β-silicon nitride (P63/m), substitutional carbon impurity at the silicon site adjacent to a substitutional boron impurity at the silicon site (C_Si–B_Si), net spin moment: 1 μB for charge -2, 0 μB for charge -3; HISS (remark: the pair isn't bound at some charges; such values missed their lab check); vertical photoionization energy for electron emission from charge state -3 4.18 eV; vertical photoluminescence energy for hole capture at charge -3 2.44 eV
gas-phase protolysis Rh(C2H4)2(acac) + PH3 → Rh(C2H4)2(PH2) + Hacac, Hacac: acetylacetone (enol), acac: acetylacetonate; r2SCAN-D4//ωB97X-D3(BJ) (remark: the same calculation in ωB97M-V missed its lab check on activation energies; the saddle lies below the separated products); singlet TS enthalpy relative to isolated reactants (T = 298 K) 62.1 kJ mol⁻¹
reaction Co(acac)3(g) + 2 SiH2I2(g) → CoSi2(s) + 3 CH3CCH(g) + 6 CO(g) + 9/2 H2(g) + 4 HI(g), acac: acetylacetonate; r2SCAN+rVV10//rev-vdW-DF2 (remark: this method missed its lab check, putting depositions too far uphill); electronic energy change of the reaction, ΔE 17.85 eV; Gibbs reaction energy at 200 °C, all gases at 1 bar each 5.78 eV; Gibbs reaction energy at 300 °C, all gases at 1 bar each 3.65 eV; Gibbs reaction energy at 400 °C, all gases at 1 bar each 1.52 eV
the reaction CH3C(CH)OH* → CH3C(CH)O* + H* on Al/Ru-terminated RuAl(110); r2SCAN+rVV10//rev-vdW-DF2 (remark: not checked against measurements; the slab's lower magnetic state isn't used); ΔE_r (each adsorbed species calculated separately) -1.03 eV
bare Ge(100), with buckled dimers (p(2×2)), C atom (bonded to H and 2 C; C-C 1.36 to 1.48 Å) of intact adsorbed Pt(MeCp)Me3, coverage 0.78 per nm²; r2SCAN on r2SCAN+rVV10 geometries (remark: partly dissociated, with a bond stretched by over 18%; at best metastable, as a reacted form is lower; less sure, as electrons probably drifted into a level that the hole pulls down); net Bader charge of the core-ionized carbon atom, core-hole charge included -1.21 e; adsorbate's uptake of Bader electrons in response to core ionisation (overstates the charge transfer) 0.31
hydrogen-terminated silicon (100)-(2×1) with one hydrogen atom at each end of every dimer, band of the bend of SiH bonded to three Si (6 modes per cell) at the reacting site before the step Si-H* + CoCp2 → Si-C5H5* + CoH(C5H5), cell area 1.2 nm²; r2SCAN+rVV10; intensity-weighted average harmonic wavenumber 617 cm⁻¹; harmonic frequency with H replaced by D 456 cm⁻¹
amorphous phase of Sc2O3, reaction Sc-O + HF → Sc-F + H-O of one molecule with one Sc-O bond, at one 2.45 Å bond picked as typical, with the attacked Sc bonded to 7 O, and the leaving O to 5 Sc at angles of 89°, 89°, 92° and 155° to the bond; PBE0-D3(BJ) on r2SCAN+rVV10 geometries (remark: a learned potential made the glass; the molecule falls apart with no barrier; the attacked bond doesn't fully break); theoretical E_g(Γ) of the product cell 5.88 eV
In_i in amorphous TiO2, net charge +3, mean of per-cell minimum-energy sites; r2SCAN (remark: this method missed its lab check; a learned potential made the glass); minimum interatomic distance to In 2.04 Å
Ti–ligand bond scission on Si/Ti-terminated Ti5Si3(0001) (Ti(cyclo[CCHCHCHCHCH])* → Ti* + cyclo[CCHCHCHCHCH]*); optB88-vdW//rev-vdW-DF2 (remark: the same calculation in rev-vdW-DF2 missed its lab check; the program warned about an electronic state; no saddle, and the path may rise further); barrier along the proposed path, relative to the adsorbed reactant 0.93 eV
reaction RhCp(CO)* → Rh(CO)* + (Cp)* on Rh(100); RPBE//rev-vdW-DF2 (remark: this method puts whole depositions too far uphill; a ligand is bound by another atom than usual; an adsorbate's ring lies on the surface, and has nearly left its metal); ΔE_r (each adsorbed species calculated separately) -0.51 eV
SiO2 on (001) silicon, Si atom (bonded to 1 S at 2.18 Å and 3 Si at 2.33 to 2.41 Å; bonded to the added S; 0.8 Å into the Si from the interface) at a Si dangling bond (backed by three Si, a model of the Pb1 centre) with added S (charge +1; at the interface) in a stack; HSE06 ΔSCF (remark: atoms' shifts narrowly missed their lab check; one small model of the interface; the frozen core made Si's shifts 12% too large in test molecules); ΔBE (Si 2p, same atom, with defect minus without) 0.68 eV
aqueous oxidation of the Si-H bond of Si-H at a corner of a ten-atom cage cut from silicon and capped with H, as on a (111) face (a cluster model of silicon) by H2O2 with HCl, 3 extra explicit H2O, preassociated etchant at 1 mol/L, concerted oxidation; LC-ωPBE-D3(BJ)/SMD//B3LYP-D4 (remark: this method missed its lab check); relative Gibbs energy of the pre-reactive complex (25 °C, separated reactants as zero) 28.9 kJ mol⁻¹; Gibbs energy of activation Δ‡G from separate reactants (T = 25 °C, making Si–O and H–O, breaking Si–H and O–O, transferring 2 H) 159.6 kJ mol⁻¹; G(product complex) − G(separated reactants) at 25 °C -396.0 kJ mol⁻¹
V_As near the interface of coherently strained In0.5Al0.5As on In0.5Ga0.5As(001), depth in In0.5Al0.5As = 2.2 Å relative to interface 1, first-shell neighbours 2×Al, 2×In; HSE06 (remark: one site in one model; shallow levels aren't counted); charge state with the lowest formation energy at every Fermi level in the In0.5Ga0.5As gap 1 e
clean Al(111) + 1.2 F/nm², recoil ejection of F from the surface, topmost F, bonded to 1 surface Al atom, initial velocity along the outward normal, 0.83 nm² supercell, T = 0 K; r2SCAN molecular dynamics (remark: this method missed its lab check on differences between elements' cohesive energies; the fragment may still share charge with the slab where its flight was stopped); min. recoil energy required for ejection 6.31 eV; recoil threshold energy normalised by the frozen-atom removal energy 1.20
InGaZnO4 (amorphous, surface OH: 6.9 nm⁻²), band of the C-C stretch of CH3 bonded to C (mixed with the O-C stretch of CH bonded to two C and O; the lower in wavenumber of 2 such; one mode per cell) at the reacting site before the step O-AlMe(OiPr)* + H2O → O-Al(OH)(OiPr)* + CH4 (earlier: AlMe2(OiPr) monomer binds at O-H and loses Me as CH4), cell area 1.2 nm²; PBEsol (remark: not checked against measurements; one small patch, and a learned potential made the glass; rough, from few k-points); infrared intensity per cell, sum of the two in-plane polarizations 25 km/mol
single carbon atom on an unsupported h-BN monolayer missing one nitrogen atom, the relaxed defect's faces differ, one named the top side; r2SCAN+rVV10 (remark: barely checked against measurements); lowest-energy-site energy relative to adsorption on the pristine layer -10.11 eV
reaction Ti(HN(CH3)2)CpN* → TiCpN* + HN(CH3)2* on N/Ti-terminated TiN(100); rev-vdW-DF2; TS Ti···N distance (bond cleavage) 3.82 Å; magnitude of the TS imaginary frequency with the slab atoms held fixed 28 cm⁻¹; net QTAIM charge on the adsorbate in the transition state -0.17 e; ΔZPE‡ (forward) -0.03 eV
ordered Hf0.5Zr0.5O2 (Pc), interstitial hydrogen atom adjacent to a substitutional silicon impurity at the hafnium site (H_i–Si_Hf), polar orthorhombic phase, Hf and Zr in alternate (001) planes, charge 0, spin 1/2, about C1 symmetry, nucleus: O with 1 H at 1.00 Å, 2 Zr at 2.17 to 2.29 Å and 1 Hf at 2.22 Å, 2.81 Å from the atom with the most spin; HSE06 (remark: this charge is never the stable one); ¹⁷O A-tensor eigenvalue of smallest magnitude -49.8 MHz; ¹⁷O principal hyperfine coupling constant (middle by magnitude) -49.8 MHz; largest-magnitude principal value of the ¹⁷O hyperfine tensor -95.7 MHz; core correction A_1c to the ¹⁷O Fermi-contact hyperfine coupling 12.0 MHz
MgO(100) surface without adsorbates, reaction WF6 → WF5* + F* (dissociative adsorption), 1.41 nm² surface cell; r2SCAN+rVV10; difference in zero-point energy between the transition state and the adsorbed state -0.02 eV; difference in zero-point energy between the transition state and the separated reactants 0.04 eV; zero-point correction to E_ads before reaction 0.06 eV; ΔZPE of reaction (separated reactants → product) 0.03 eV
gaseous AlHF, name: fluorohydridoaluminium; binary-encounter-Bethe (BEB) theory on G0W0 levels//ωB97X-D3(BJ) (remark: not checked against measurements); electron-impact total ionization cross section (TICS) at 70 eV 4.61 Å²; electron-impact total ionization cross section (TICS) at 100 eV 4.47 Å²; electron-impact total ionization cross section (TICS) at 200 eV 3.59 Å²; electron-impact total ionization cross section (TICS) at 500 eV 2.15 Å²; electron-impact total ionization cross section (TICS) at 1000 eV 1.32 Å²
gas-phase oxidative addition Ru(PhEt) + HF → RuH(PhEt)F, PhEt: ethylbenzene; ωB97M-V//ωB97X-D3(BJ) (ωB97X-V for some structures); triplet-path quantum tunneling correction factor (Eckart method, highest TS, T = 100 °C) 2.1; triplet-path quantum tunneling correction factor (Eckart method, highest TS, T = 200 °C) 1.5; triplet-path quantum tunneling correction factor (Eckart method, highest TS, T = 300 °C) 1.3; triplet-path quantum tunneling correction factor (Eckart method, highest TS, T = 400 °C) 1.2
α-cristobalite SiO2(101) with a single-silanol density of 4.9 nm⁻², band of the O-H stretch of weakly hydrogen-bonded OH bonded to Si (the higher in wavenumber of 2 such; 2 modes per cell) at the reacting site before the step Ru(chd)(CO)3 → Ru(chd)(CO)2* + CO (chd = 1,3-cyclohexadiene), cell area 1.6 nm²; r2SCAN+rVV10 (remark: not checked against measurements); infrared band strength per cell for out-of-plane polarisation 9.1 km/mol
amorphous Ga-Zn oxide (Ga:Zn = 1:2), O atom (neighbours Ga at 1.86 Å (which has 4 O), Zn at 2.01 Å (4 O), Zn at 2.01 Å (4 O), Zn at 2.18 Å (4 O); 2.73 Å from the defect) at an O vacancy (charge +2; the missing O was bonded to 4 Zn; nearest metals Zn at 2.1 Å, Zn at 2.4 Å, Zn at 2.5 Å, Zn at 2.9 Å and Ga at 3.0 Å); r2SCAN with half a core hole (remark: such values missed their lab check; a learned potential made the glass; includes a lasting rearrangement of the glass); O K-edge XANES onset shift (same atom, with defect minus without) -0.69 eV; shift of the intensity-weighted mean energy of the O K-edge absorption vs. the same atom with the defect absent -0.15 eV
the product complex of the gas-phase protolysis Pt(CH3)3Cp + CH3OH → Pt(CH3O)(CH3)3 + CpH, singlet; PBE0-D3(BJ)//ωB97X-D3(BJ) (remark: not checked against measurements); H_rel (298 K, separated reactants as zero) 70.5 kJ mol⁻¹
monoclinic HfO2 (P21/c), F on O's site next to In on Hf's site, charge -1, spin 1/2, on the O site with 3 Hf at a mean 2.08 Å, about C1 symmetry, nucleus: Hf with 7 O at 2.06 to 2.24 Å, 4.01 Å from the atom with the most spin; HSE06 (remark: this charge is never the stable one; the isotropic part lacks core polarization); smallest-magnitude principal value of the ¹⁷⁷Hf hyperfine tensor 7.11 MHz; intermediate-magnitude principal value of the ¹⁷⁷Hf hyperfine tensor 7.64 MHz; largest-magnitude principal value of the ¹⁷⁷Hf hyperfine tensor 9.55 MHz
single silicon vacancy near the boundary between SiO2 and (110) Si0.75Ge0.25 epitaxially strained to Si, depth in Si0.75Ge0.25 = 0.8 Å relative to interface 1, first-shell neighbours 1×O, 3×Si; TASK (remark: one site in one model; one charge is only metastable; includes a wider rearrangement of the stack; a charge may be bound only by the small cell; the same calculation in HSE06 missed its lab check); energy of the +1/0 transition level relative to the valence-band edge of Si0.75Ge0.25 -0.35 eV
the transition state of the gas-phase protolysis RhCl3 + (CH3)2NNH2 → Rh(CH3N(CH3)NH)Cl2 + HCl, singlet path; ωB97X-D3(BJ); length of the Rh-Cl bond being cleaved 2.51 Å; Mayer bond order (MBO) of the Rh–Cl bond being broken 0.45; length of the H-N bond being cleaved 1.46 Å; Mayer bond order (MBO) of the H–N bond being broken 0.21; Rh···N separation in the nascent bond 1.97 Å; forming-bond Rh-N Mayer BO 1.32
amorphous In-Ga-Zn-O (In:Ga:Zn = 1:3:6), O atom (neighbours Zn at 1.94 Å (which has 3 O), Ga at 1.94 Å (4 O), Ga at 1.97 Å (4 O), Zn at 2.37 Å (4 O); 2.0 Å from the defect) at an O vacancy (charge +2; the missing O was bonded to 2 Ga and 1 Zn; nearest metals Ga at 1.6 Å, Ga at 2.0 Å, Zn at 2.4 Å, Ga at 3.3 Å and Zn at 3.3 Å), broadening width 1 eV, energies corrected to reproduce the experimental peak in ZnO; r2SCAN with half a core hole (remark: such values missed their lab check; a learned potential made the glass; includes a lasting rearrangement of the glass); oxygen K-edge XAS onset (0.25 Mb cross-section threshold) 532.34 eV; O K-edge XAS centroid (528–548 eV) 538.49 eV; O K-edge XAS peak position (1st of 2 peaks) 534.2 eV; photon energy of O K-edge absorption peak 2 of 2 536.9 eV
Al vacancy close to the Al0.25Ga0.75N(0001)/Al2O3 interface, 3.4 Å into Al0.25Ga0.75N from interface 1, Ga-face Al0.25Ga0.75N (0001) / Al2O3, 4-fold N coordination; TASK (remark: one site in one model; one charge is only metastable; the defect moves or rebonds away from this site; a broken-symmetry spin state; the same calculation in HSE06 missed its lab check); energy of the +2/+1 transition level relative to the valence-band edge of Al0.25Ga0.75N -0.18 eV
amorphous In-Zn-O with In:Zn = 1:2, In atom (neighbours O at 2.06, 2.19, 2.22, 2.24 and 2.25 Å; H at 1.84 Å; nearest metal In at 3.02 Å; 1.84 Å from the defect) at an O vacancy holding two H (charge 0; as two H on metals; the missing O was bonded to 2 In and 2 Zn; nearest metals Zn at 1.9 Å, In at 2.4 Å, Zn at 2.6 Å, In at 2.8 Å and Zn at 3.0 Å); r2SCAN ΔSCF (remark: not checked against measurements; a learned potential made the glass); XPS chemical shift ΔE_b of the In 3d level relative to its mean in the defect-free film -0.43 eV
rutile SnO2 (P42/mnm), Ca on Sn's site, charge 0, spin 1, about C2v symmetry, nucleus: Sn with 6 O at 1.96 to 2.14 Å, 2.14 Å from the atom with the most spin, mean of 2 alike; DD-PBE0 on HSE06 geometries (remark: the isotropic part lacks core polarization); a_iso(¹¹⁹Sn) 57.3 MHz; anisotropic ¹¹⁹Sn hyperfine coupling constant b (A∥ = a + 2b) 2.82 MHz
monoclinic zirconia (P21/c), substitutional germanium impurity at the zirconium site adjacent to a substitutional aluminum impurity at the zirconium site (Ge_Zr–Al_Zr), charge 0, spin 1/2, about C1 symmetry, nucleus: Al with 6 O at 1.88 to 2.01 Å, part of the defect, 1.93 Å from the atom with the most spin; r2SCAN on HSE06 geometries (remark: a lower, rearranged state exists; the isotropic part lacks core polarization); ²⁷Al isotropic hyperfine coupling constant -21.0 MHz; b(²⁷Al) = (A_∥ − A_iso)/2 0.93 MHz